Calculated properties

Formula & Symmetry & System & Theory & Energy relative to the Cmce phase (form 1) [meV per atom] \\
\hline
SnO & Cmce, #64 & Cmc21 symmetry before relaxation & r2SCAN+D3(BJ) & 0.000 \\